Computed values

r2SCAN+SOC gives a (110)-oriented surface of Cs2F6IrK [No. 225] (6.4 Å film) an ionization potential (IP) of 3.60 eV. PBEsol+DMFT predicts that a (11-20)-oriented surface of Br3CsNi [No. 194] (11.1 Å film) has a largest persistent d-electron local moment in the paramagnet of 1.887 μB and a largest instantaneous d-shell moment m_inst of 1.919 μB. r²SCAN gives a (100) film of La2AgSn2 (about 8 Å thick (on the ordered crystal's own axes)) a vacuum work function of 2.86 eV. r²SCAN predicts that Ca2PdPtSn4 [No. 38] has a DOS within ~0.4 eV of EF of 0.317 states/eV per atom. r²SCAN predicts that a (101)-oriented surface of AlSc5Zn4 [No. 123] (13.0 Å film) has a surface energy per unit area of 1.64 J m⁻². vdW-DF3-opt2 gives MoV [No. 221] a K0 of 236 GPa. AM05 predicts that sulfur substituting for nitrogen (S_N) in Ba6NPd [No. 148] (1 in 4) has a DOS within ~0.4 eV of EF of 0.854 states/eV per atom. HSE06 predicts that a neutral Ge vacancy (site 2 of 3) in La2Pt3AgGe4 [P-4m2] (30-atom cell) has a DOS within ~0.4 eV of EF of 0.382 states/eV per atom. HSE06 predicts that a (110)-oriented surface of AgC2Na [No. 123] (15.8 Å film) has a surface energy per unit area of 0.15 J m⁻². HSE06 predicts that a neutral gallium-on-phosphorus antisite defect (Ga_P) in As3Ga2In2P [No. 156] (32-atom cell, from the pure elements) (remark: doubtful: it includes the strain energy of another functional's geometry) has a formation energy E_f of 2.30 eV. PBEsol predicts that GaInTe [No. 156] has a volume per atom of 26.2 Å3/atom. v2-sregTM predicts that AgHfZn14 [No. 38] has a DOS within ~0.4 eV of EF of 0.299 states/eV per atom. PBEsol predicts that neutral boron in an interstitial position (B_i) in Ag7Cu [No. 123] (32-atom cell, Cu-rich) has a formation energy E_f of 1.46 eV. r²SCAN gives the (100) surface of Zn2SnGeAs4 [I-4] (8.6 Å film) an ionization potential (IP) of 5.10 eV. r²SCAN gives a (110)-oriented surface of Cr2GaSe8V2 [No. 44] (10.1 Å film) a max. atomic spin moment ms of 2.999 μB. r2SCAN+rVV10 gives a neutral tungsten vacancy (V_W) (site 3 of 3) in Se3TeW2 [No. 187] (36-atom cell) (remark: doubtful: the moment doesn't fit the electron count, so bands are partly filled on this k-mesh) a total magnetic moment per cell of 1.278 μB and a max. atomic spin moment ms of 0.135 μB.